With LAK + defect scattering theory, we obtain for interstitial Ru next to a vacancy of Al in Ni2Al3 (space group P-3m1) (vacancy on the 1a Al site, in a hole beside the vacant site) (remark: not checked against measurements) a residual resistivity in the dilute limit (averaged over directions) of 34.5 μΩ cm per at.%.
With harmonic transition-state theory on rev-vdW-DF2, we obtain for the elementary step SiCl$_2$OCH(CH$_3$)$_2$* → CH$_3$CH(CH$_3$)O* + SiCl$_2$* over Si/Ti-terminated C54-TiSi$_2$(131) with lattice axes ordered a < b < c (remark: this method missed its lab check on barriers; the saddle has no imaginary mode on a rigid slab; the barrier may be too low, as DFT didn't follow the whole path) a log10 of the forward rate constant in s⁻¹ (200 °C) of 7.4, a log10 of the forward rate constant in s⁻¹ (300 °C) of 8.4, a log10 of the forward rate constant in s⁻¹ (400 °C) of 9.1 and a log10 of the backward rate constant in s⁻¹ (300 °C, per site at unit coverages) of 2.4.
Calculations on Au diffusion by exchange with a vacancy in dimolybdenum carbide (space group Pbcn) (replacing molybdenum, paired with a molybdenum vacancy, with a < c < b) with RPBE on r²SCAN geometries (remark: not checked against measurements; activation energies built on it missed their lab check) yield a migration barrier (along [001]) of 2.87 eV, a upper bound on the migration barrier (in all three dimensions) of 2.96 eV and a top of the highest hop in which the guest moves (above the lowest guest-vacancy pair) of 2.41 eV.
With DFT-HSE06, we obtain for wz-GaN:Sr,Ge with 4.17% Sr and 4.17% Ge as percentages of all cation sites (zero pressure, one Ga$_{44}$Sr$_2$Ge$_2$N$_{48}$ SQS) (remark: the same calculation in r2SCAN+rVV10 missed its lab check) an optical permittivity perpendicular to c of 5.17 and an optical permittivity along c of 5.29.
With DFT-PBEsol, we obtain for planar-constrained hexagonal h-ZnO with 25% of the cations replaced by Be (epitaxially strained to the (0001) plane of the wurtzite phase at +3% biaxial strain, single Zn$_{36}$Be$_{12}$O$_{48}$ SQS) (remark: not checked against measurements) an energy relative to the wurtzite film of 157.8 meV per formula unit.
With RPBE//r²SCAN+rVV10, we obtain for the reaction O(g) → O(surface) on initially bare Au(111), after adsorbing 6.9 O per nm² (0.87 nm² cell) (remark: r2SCAN+rVV10 missed its lab check; a rebuilt layer, which a real surface needn't reach) a mean reaction energy (from zero up to this coverage) of -2.64 eV.
Calculations on intact adsorbed EtSH on bare (010) face of beta-Ga$_2$O$_3$ (coverage 0.73 × 10¹⁴ cm⁻²) with r²SCAN on r²SCAN+rVV10 geometries (remark: the surface is metastable, as it has a lower form; at best metastable, as a reacted form is lower) yield a shift of the vacuum level by the adsorbate (relative to the adsorbate-free surface) of -0.80 eV.
With DFT-r2SCAN, we obtain for a Li–In defect pair (Li$_\text{Zn}$–In$_\text{Zn}$) in zinc oxide (charge 0, atom: Li with 4 O at 1.94 to 2.00 Å, part of the defect) a Bader charge of Li (ground state) of 0.86 e.
With HSE06 ΔSCF on r²SCAN+rVV10 geometries, we obtain for a surface Hf atom (bonded to 5 O and H, and to C of the adsorbate; 0.8 Å below the adsorbate-free surface's top heavy atom) beside intact adsorbed ZnEt2 on bare monoclinic HfO2(001) (coverage 0.95 per nm²) (remark: its lab check passed, but had no case like this; the surface is metastable, as it has a lower form; less sure for a transition metal in a compound) a core-level Hf 4f7/2 binding-energy shift (relative to the substrate's own line) of 0.27 eV.
Calculations on B diffusion along the coincidence interface of Cu(111) with Ta-terminated WC-type TaN(0001) (4:3 heterointerface supercell, azimuthal angle 30°, misfit strain of -0.6% and -0.6% accommodated in TaN) with DFT-r2SCAN (remark: this method missed its lab check; an idealized interface; may depend on the cell's width) yield an activation energy including any defect formation (along [-101]) of 0.45 eV, an activation energy including any defect formation (along [1-21]) of 0.45 eV, an activation energy in the easiest direction minus the bulk's of -0.51 eV and an activation energy in the easiest direction minus the bulk's, plus the segregation energy of -1.98 eV.
With DD-PBE0 on HSE06 geometries, we obtain for Sc on Si's site next to interstitial F in 4H-SiC (space group P63mc) (4H polytype, charge -1, spin 1/2, on the quasi-cubic site of Si, about C1 symmetry, nucleus: Si with 4 C at 1.87 to 1.91 Å, 1.89 Å from the atom with the most spin) (remark: this charge is never the stable one; the isotropic part lacks core polarization) an isotropic ²⁹Si hyperfine coupling a of 24.1 MHz and an axial ²⁹Si hyperfine coupling b (A∥ = a + 2b) of 0.62 MHz.
Calculations on the [WO$_2$F$_4$]²⁻/[WO$_2$F$_4$]³⁻ redox couple in water with ωB97M-V/SMD//B3LYP-D4 with 12 explicit outer waters (remark: the method's mean absolute error on like measurements is 0.19 V) yield a standard reduction potential vs SHE of -1.23 V.
With DFT-HSE06, we obtain for an O vacancy in amorphous In-Ge oxide (In:Ge = 5:1) (mean over 9 sites with 4 In around the O site) (remark: a learned potential made the glass; not checked against measurements; the RPA puts such levels lower in energy; some of its traps are shallow in r2SCAN, and may ionise in a larger cell; leaves out sites that trap nothing; at some sites another trap is over 1 eV lower) a transition level below conduction band (+2/0) of -0.53 eV and a transition level below conduction band (+2/0, after any downhill hop at each charge) of -0.67 eV.
Calculations on an O dangling bond (backed by one Ge) with F in place of the O near the interface of GeO2 on Ge(001) (model 2) (at a depth of 4.3 Å in amorphous GeO$_2$ from interface 2) with DFT-r2SCAN (remark: one site in one model; not checked against measurements) yield a passivation reaction energy (negative if exothermic) exchanging atoms with F2 molecules and O2 molecules (Fermi level at mid-gap of Ge) of -2.07 eV.
With DFT-HSE06, we obtain for P on Si's site with added H near the interface of HfO2/SiO2 on Si(001) (distance from interface 1 2.1 Å, within Si, upper (001) face adjoining SiO$_2$) (remark: one site in one model; this method missed its lab check) an isotropic Si-29 hyperfine coupling of the atom with the most spin (charge state +1) of -227.6 MHz.
Calculations on Ni(CH2CHCH2)Cp adsorbed on Ni-terminated δ-Ni2Si(100) (axes b < a < c) precovered with 13.4 Si per nm² (1.05 nm² cell) with rev-vdW-DF2 yield a shortest bond from adsorbate Ni to surface Si of 2.24 Å, a shortest bond from adsorbate C to surface Si of 1.94 Å, a longest Ni-C bond length within the adsorbate of 2.21 Å and a longest C-C bond length within the adsorbate of 1.50 Å.
With r²SCAN molecular dynamics, we obtain for the recoil ejection of Mo from the surface of S-modified Mo(110) (4.8 S nm⁻² added to the bare surface) (outward normal kick of 7.765 eV, Mo site with 10 Mo-Mo and 1 Mo-S bonds to the surface, 1.83 Å down from the uppermost atom, 0.84 nm² surface cell at 0 K, one trajectory) a force pulling the Mo back (at 14.6 fs) of 2.94 eV/Å, a force pulling the Mo back (at 27.32 fs) of 1.99 eV/Å, a force pulling the Mo back (at 44.01 fs) of 1.97 eV/Å, a force pulling the Mo back (at 62.56 fs) of 1.82 eV/Å, a force pulling the Mo back (at 80.07 fs) of 1.57 eV/Å and a force pulling the Mo back (at 104.26 fs) of 1.40 eV/Å.
Calculations on a surface W atom (bonded to H, O and 10 W; 1.1 Å below the adsorbate-free surface's top heavy atom) beside the adsorbed product of the step NH3 → NH2* + H* (NH3 dissociates at a bond to H) on W(110)-(2×1) with 0.5 ML of O in threefold hollow sites (coverage 0.88 × 10¹⁴ cm⁻²) with r²SCAN on r²SCAN+rVV10 geometries (remark: the product may have lower forms) yield a Bader charge of W (ground state) of 0.57 e and a Bader charge of W (with the core hole, counting its charge) of 0.01 e.
With ωB97X-D3(BJ), we obtain for the transition state of the gas-phase ligand exchange SiH2I2 + Si(CH3)3(N(CH3)2) → SiH2IN(CH3)2 + SiI(CH3)3 (along the singlet reaction coordinate) a Si-I distance (forming bond) of 2.84 Å and a Si-I Mayer bond order (forming bond) of 0.53.
Calculations on a T-phase (P42/nmc) ZrO$_2$ (001) film with 6 layers of metal ions and vacuum on both sides (indices for (a, b, c) = (3.6, 3.6, 5.2) Å, 2 HCl(ads) per 26 Å² on each side) with one-shot HSE06 on r²SCAN+rVV10 orbitals and geometries (remark: not checked against measurements; the bare film is only metastable) yield an energy change from the bare film (per HCl taken up, negative if favorable) of -1.091 eV.
Calculations on a F–Mg defect pair (F$_\text{i}$–Mg$_\text{In}$) in bixbyite indium oxide (charge -1, spin 1/2, on the In site with 6 O at a mean 2.18 Å, about C1 symmetry, nucleus: In with 6 O at 2.12 to 2.25 Å, 3.52 Å from the atom with the most spin) with DFT-HSE06 (remark: a lower, rearranged state exists) yield a quadrupole coupling eQVzz/h of ¹¹⁵In of 126 MHz, a field-gradient asymmetry η of 0.83, a net spin on the atom (in its Voronoi cell) of -0.001 electrons, a net s spin on the atom (in its PAW sphere) of -0.001 electrons and a net p spin on the atom (in its PAW sphere) of -0.001 electrons.
Calculations on an O vacancy with added F near the interface of monoclinic HfO2(001) on amorphous SiO2 (0.7 Å into the monoclinic HfO2 from interface 1) with DFT-HSE06 (remark: one site in one model; its rebonding leaves an atom further out short of a bond) yield a net spin moment (charge state -1) of 0.00 μB, a length of the F atom's shortest bond, to Hf (charge state -1) of 2.030 Å and an intrinsic atomic orbital (IAO) charge of the F atom (charge state -1) of -0.43 e.
Calculations on an ordered monolayer of the phosphonic acid C12H27O3P (R-PO(OH)2 → RPO3H* + H*, R = dodecyl, H* on a surface anion) on bare α-Al2O3(1-102) with optB88-vdW on rev-vdW-DF2 geometries (remark: not checked against measurements; a small difference, which magnifies errors; at one density or more, protons moved, so the layer isn't quite the equation's product) yield a reaction energy per added molecule (on going from 2.74 to 4.11 per nm², negative if favourable) of -5.7 eV.
With rev-vdW-DF2//r²SCAN+rVV10, we obtain for the removal of one surface atom as GeCl(g) on Ge(110):H with one H on every top-layer Ge atom, after uptake of 0.7 HCl per nm² (cell area 1.36 nm²) (remark: not checked against measurements; a rebuilt layer, which a real surface needn't reach; an upper bound) a removal energy (at the easiest site found, with any ligands taken from the surface) of 3.90 eV.
Calculations on the third transition state in the aqueous cleavage of the Si-O bond of Si(OH)2-O in the ring Si(OH)2O(SiH2O)3 (a cluster model of SiO2) by HF with HCl (3 further explicit waters, etchant at 1 mol/L, its parts already together, associative path; at this point: H transfer) with B3LYP-D4/C-PCM yield a Si-O distance (bond to the leaving group) of 1.884 Å and a magnitude of the imaginary frequency of 394 cm-1.
Calculations on a Li–Mn defect pair (Li$_\text{i}$–Mn$_\text{Ga}$) in gallium nitride (charge +1, spin 2, about C1 symmetry, nucleus: Ga with 4 N at 1.93 to 1.99 Å, 3.06 Å from the atom with the most spin) with DFT-HSE06 (remark: the isotropic part lacks core polarization) yield a principal ⁶⁹Ga hyperfine value (smallest in size) of 13.9 MHz, a principal ⁶⁹Ga hyperfine value (middle in size) of 14.4 MHz and a principal ⁶⁹Ga hyperfine value (largest in size) of 17.4 MHz.
Calculations on a single Ir adatom at a close-packed step of Ni(100) with transition-state theory on RPBE (remark: the same calculation in r2SCAN+rVV10 missed its lab check on barriers; the adatom is metastable, as it's lower once it enters or rearranges the surface; the prefactor is assumed, and may be tenfold off) yield a rate per path of descending the step by exchange (25 °C) of 2.5 s⁻¹, a rate per path of descending the step by exchange (100 °C) of 650 s⁻¹, a rate per path of descending the step by exchange (250 °C) of 360000 s⁻¹ and a rate per path of descending the step by exchange (400 °C) of 1.2e+07 s⁻¹.
Calculations on cation-deficient wurtzite Zn$_{0.67}$Mg$_{0.33}$O with 2.08% of cation sites vacant to compensate La on 4.17% of cation sites (zero pressure, one Zn$_{29}$Mg$_{16}$La$_2$O$_{48}$ SQS) with r²SCAN+rVV10 yield a mean Bader charge of Zn of 1.27 e, a mean Bader charge of Mg of 1.74 e, a mean Bader charge of La of 2.07 e and a mean Bader charge of O of -1.43 e.
With harmonic transition-state theory on optB88-vdW//rev-vdW-DF2, we obtain for the reaction TiCpCl3* + H* → TiCpCl2* + HCl* on Al-terminated Al3Ti(110) precovered with 17.1 H per nm² (A = 1.4 nm²) (remark: the same calculation in rev-vdW-DF2 missed its lab check on clean surfaces' barriers; the layer rearranges into a higher form than its reference, and a lower one may exist; the search may have missed a lower arrangement of the layer; may be too fast, as any rise to the separated fragments isn't counted) a log10 of the forward rate constant in s⁻¹ (200 °C, per site at unit coverages) of -11.0, a log10 of the forward rate constant in s⁻¹ (300 °C, per site at unit coverages) of -6.7 and a log10 of the forward rate constant in s⁻¹ (400 °C, per site at unit coverages) of -3.6.
With PBEsol on HSE06 geometries, we obtain for an O vacancy with added 2 H (charge +4; 0.2 Å into the amorphous SiO2 from the interface; nearest its centre are H at 0.9 Å, O at 1.7 Å and O at 1.8 Å) in a stack of amorphous InGaZnO$_4$ with an amorphous SiO$_2$ overlayer (model #2) (remark: atoms' shifts narrowly missed their lab check; one small model of the interface; atoms move off their sites; the passivant doesn't stay bonded at the defect) an initial-state O 1s binding-energy shift caused by the defect (one atom 3.2 Å from the defect's centre, the lower in value of 2 sorts there) of 1.22 eV, an initial-state O 1s binding-energy shift caused by the defect (one atom 3.2 Å from the defect's centre, the higher in value of 2 sorts there) of 2.27 eV, an initial-state In 3d binding-energy shift caused by the defect (one atom 3.2 Å from the defect's centre) of 1.43 eV, an initial-state O 1s binding-energy shift caused by the defect (one atom 3.4 Å from the defect's centre) of 1.23 eV, an initial-state Si 2p binding-energy shift caused by the defect (one atom 3.4 Å from the defect's centre) of 1.07 eV and an initial-state O 1s binding-energy shift caused by the defect (one atom 3.9 Å from the defect's centre) of 1.44 eV.
With HSE06//r²SCAN+rVV10, we obtain for diamond(100)-(2×1), with one H on each dimer atom, after adsorbing 15.8 O per nm² (cell area 1.01 nm²) (remark: r2SCAN+rVV10 missed its lab check on level shifts) a highest occupied level of the slab's upper half (relative to vacuum) of -6.73 eV and a lowest unoccupied level of the slab's upper half (relative to vacuum) of -0.96 eV.
With HSE06 on r²SCAN geometries, we obtain for an In atom (bonded to 6 O at 2.07 to 2.33 Å) in amorphous In-Zn mixed oxide with a molar In-to-Zn ratio of 5:1 (non-defective cell, melt-quench realization 4) (remark: such values missed their lab check, which had only other elements; a learned potential made the glass) a quadrupole coupling C_Q of ¹¹⁵In of -187 MHz.